{"formula": "GeSi3C3Sn", "sg": "P3m1", "case": "In substituting for Si (next to 3 C), 1 in 12", "xc": "GGA-PBEsol", "lattice constant a [Å]": 3.389, "lattice constant c [Å]": 11.53, "mean distance from the doped site to its 3 nearest neighbours [Å]": 2.216, "change in volume per atom [%]": 2.511}
{"formula": "Zn3MgO4", "sg": "P3m1", "case": "aluminum-for-zinc substitution (Al_Zn) (site 2 of 3), 1-in-12 doping, with -2% equibiaxial strain parallel to (0001)", "xc": "GGA-PBEsol", "lattice constant a [Å]": 3.186, "lattice constant c [Å]": 10.58, "mean distance from the doped site to its 4 nearest neighbours [Å]": 1.803, "change in volume per atom [%]": 0.032}
{"formula": "Mg", "sg": "Fm-3m", "case": "Sn substituting for Mg, 1 in 27", "xc": "GGA-PBEsol", "lattice constant a [Å]": 4.489, "mean distance from the doped site to its 12 nearest neighbours [Å]": 3.161, "change in volume per atom [%]": 0.025}
{"formula": "L12 NiFe3", "sg": "Pm-3m", "xc": "GGA-PBE", "lattice constant a [Å]": 3.593, "density [g/cm³]": 8.100, "mean distance to the nearest neighbour [Å]": 2.541, "shortest distance between two atoms [Å]": 2.541}
{"formula": "SnMo6S8", "sg": "R-3", "case": "selenium-for-sulfur substitution (Se_S) (3-fold site), 6.25% Se doping", "xc": "GGA-PBEsol", "lattice constant a [Å]": 9.056, "lattice constant c [Å]": 11.41, "mean distance from the doped site to its 3 nearest neighbours [Å]": 2.490, "change in volume per atom [%]": 0.653}
{"formula": "VNbO4", "sg": "P21/c", "xc": "GGA-PBEsol", "lattice constant a [Å]": 5.527, "lattice constant b [Å]": 4.702, "lattice constant c [Å]": 5.538}
{"formula": "GaTlSeTe", "sg": "R3m", "case": "bromine-for-tellurium substitution (Br_Te), sublattice concentration 1/7", "xc": "r2SCAN+D3(BJ)", "lattice constant a [Å]": 4.096, "mean distance from the doped site to its 3 nearest neighbours [Å]": 2.695, "change in volume per atom [%]": 0.304}
{"formula": "GaAl2ScO6", "sg": "R3", "xc": "r²SCAN", "lattice constant a [Å]": 4.953, "lattice constant c [Å]": 13.52}
{"formula": "AlInSb2", "sg": "R3m", "xc": "GGA-PBEsol", "lattice constant a [Å]": 4.483, "lattice constant c [Å]": 21.97}
{"formula": "Ga4AlBi5", "sg": "Cm", "case": "Ge substituting for Ga (site 1 of 2), 1 in 12", "xc": "GGA-PBEsol", "lattice constant a [Å]": 7.779, "lattice constant b [Å]": 22.44, "lattice constant c [Å]": 4.496, "mean distance from the doped site to its 4 nearest neighbours [Å]": 2.784, "change in volume per atom [%]": 0.775}
{"formula": "Pd2ZrSrSb2", "sg": "R3m", "case": "gold-for-palladium substitution (Au_Pd) (8-fold site), 7.14% Au doping", "xc": "GGA-PBEsol", "lattice constant a [Å]": 4.548, "lattice constant c [Å]": 23.95, "mean distance from the doped site to its 8 nearest neighbours [Å]": 2.861, "change in volume per atom [%]": 0.729}
{"formula": "TaZrB4", "sg": "P6/mmm", "xc": "GGA-PBEsol", "lattice constant a [Å]": 3.118, "lattice constant c [Å]": 6.773}
{"formula": "Ni3CoSi8", "sg": "Pm-3m", "xc": "GGA-PBEsol", "lattice constant a [Å]": 5.355}
{"formula": "Al3InO6", "sg": "R3", "case": "zinc-for-aluminum substitution (Zn_Al) (site 2 of 3), sublattice concentration 1/12", "xc": "GGA-PBEsol", "lattice constant a [Å]": 4.979, "lattice constant c [Å]": 13.44, "mean distance from the doped site to its 6 nearest neighbours [Å]": 2.084, "change in volume per atom [%]": 1.577}
{"formula": "GaIn2Te2Se", "sg": "P3m1", "case": "germanium-for-gallium substitution (Ge_Ga), sublattice concentration 1/4", "xc": "GGA-PBEsol", "lattice constant a [Å]": 4.212, "lattice constant c [Å]": 10.24, "mean distance from the doped site to its 6 nearest neighbours [Å]": 2.895, "change in volume per atom [%]": 0.132}
{"formula": "Ga2SeS", "case": "2D form", "xc": "r²SCAN", "lattice constant a [Å]": 3.679, "height between the outermost atoms [Å]": 4.667}
{"formula": "α-lead(II) oxide", "xc": "PBE+D3(BJ)", "lattice constant a [Å]": 4.034, "lattice constant c [Å]": 4.994, "density [g/cm³]": 9.120, "mean distance to the nearest neighbour [Å]": 2.341, "mean distance from Pb to its 4 nearest neighbours [Å]": 2.341, "measured": "a = 3.98, c = 5.023 Å (α-PbO litharge, tetragonal), density 9.334 g/cm³ (litharge, 300 K, X-ray cell volume)"}
{"formula": "PtNi7", "sg": "Fm-3m", "case": "copper-for-nickel substitution (Cu_Ni) (next to 12 Ni), sublattice concentration 1/28", "xc": "GGA-PBE", "lattice constant a [Å]": 7.189, "mean distance from the doped site to its 12 nearest neighbours [Å]": 2.560, "change in volume per atom [%]": 0.228}
{"formula": "PtSeTe", "sg": "P3m1", "case": "Sb substituting for Pt, 1 in 9", "xc": "GGA-PBE", "lattice constant a [Å]": 3.962, "lattice constant c [Å]": 5.385, "mean distance from the doped site to its 6 nearest neighbours [Å]": 2.889, "change in volume per atom [%]": 3.252}
{"formula": "willemite-II silicon nitride", "case": "carbon-for-nitrogen substitution (C_N), sublattice concentration 1/16", "xc": "GGA-PBE", "lattice constant a [Å]": 6.515, "mean distance from the doped site to its 3 nearest neighbours [Å]": 1.831, "change in volume per atom [%]": 1.213}
{"formula": "CsCl-type FeCo", "xc": "GGA-PBEsol", "lattice constant a [Å]": 2.803, "density [g/cm³]": 8.657, "mean distance to the nearest neighbour [Å]": 2.427, "shortest distance between two atoms [Å]": 2.427, "measured": "a = 2.85 Å (B2, 298 K), density 8.2 g/cm³ (wairauite)"}
{"formula": "TaSnS2Se2", "sg": "Pm", "xc": "PBE+D3(BJ)", "lattice constant a [Å]": 5.809, "lattice constant b [Å]": 3.577, "lattice constant c [Å]": 6.630, "density [g/cm³]": 6.290, "mean distance to the nearest neighbour [Å]": 2.532, "β of the conventional cell [°]": 91.40}
{"formula": "In2CS", "sg": "R3m", "case": "mercury-for-indium substitution (Hg_In) (3-fold site), 7.14% Hg doping", "xc": "GGA-PBEsol", "lattice constant a [Å]": 3.792, "lattice constant c [Å]": 19.92, "mean distance from the doped site to its 3 nearest neighbours [Å]": 2.261, "change in volume per atom [%]": 0.388}
{"formula": "AlGa2N3", "sg": "Immm", "case": "carbon-for-nitrogen substitution (C_N) (site 2 of 2), 16.7% C doping", "xc": "r²SCAN", "lattice constant a [Å]": 2.934, "lattice constant b [Å]": 4.235, "lattice constant c [Å]": 8.926, "mean distance from the doped site to its 6 nearest neighbours [Å]": 2.101, "change in volume per atom [%]": 2.307}
{"formula": "MnP-type nickel monosilicide", "sg": "Pnma", "case": "germanium-for-silicon substitution (Ge_Si), 6.25% Ge doping", "xc": "GGA-PBEsol", "lattice constant a [Å]": 5.113, "lattice constant b [Å]": 3.369, "lattice constant c [Å]": 5.525, "mean distance from the doped site to its 8 nearest neighbours [Å]": 2.458, "change in volume per atom [%]": 0.678}
{"formula": "magnesium oxide", "sg": "Fm-3m", "case": "lithium-for-magnesium substitution (Li_Mg), sublattice concentration 1/16", "xc": "r²SCAN", "lattice constant a [Å]": 4.192, "mean distance from the doped site to its 6 nearest neighbours [Å]": 2.142, "change in volume per atom [%]": -0.198}
{"formula": "IrNi", "sg": "P4/mmm", "xc": "GGA-PBE", "lattice constant a [Å]": 2.671, "lattice constant c [Å]": 3.576, "density [g/cm³]": 16.33, "mean distance to the nearest neighbour [Å]": 2.601, "shortest distance between two atoms [Å]": 2.601}
{"formula": "Sn3Ti5", "sg": "P63/mcm", "xc": "GGA-PBEsol", "lattice constant a [Å]": 7.978, "lattice constant c [Å]": 5.373, "measured": "a = 8.05, c = 5.45 Å (D8_8)"}
{"formula": "MoWS3Se", "sg": "Cm", "xc": "r2SCAN+D3(BJ)", "lattice constant a [Å]": 25.73, "lattice constant b [Å]": 3.202, "lattice constant c [Å]": 5.542, "density [g/cm³]": 6.776, "mean distance to the nearest neighbour [Å]": 2.420, "β of the conventional cell [°]": 102.3}
{"formula": "Ti7CN6", "sg": "R-3m", "case": "zirconium-for-titanium substitution (Zr_Ti) (site 2 of 4), 4.76% Zr doping", "xc": "GGA-PBEsol", "lattice constant a [Å]": 2.996, "lattice constant c [Å]": 51.37, "mean distance from the doped site to its 6 nearest neighbours [Å]": 2.203, "change in volume per atom [%]": 1.470}
{"formula": "NiMnCl4", "sg": "Cmmm", "xc": "GGA-PBE", "lattice constant a [Å]": 8.240, "lattice constant b [Å]": 8.340, "lattice constant c [Å]": 3.622}
{"formula": "Si2CGe", "sg": "R3m", "xc": "DFT-LDA", "lattice constant a [Å]": 3.325, "lattice constant c [Å]": 18.10, "density [g/cm³]": 4.048, "mean distance to the nearest neighbour [Å]": 2.016, "shortest distance between two atoms [Å]": 1.895}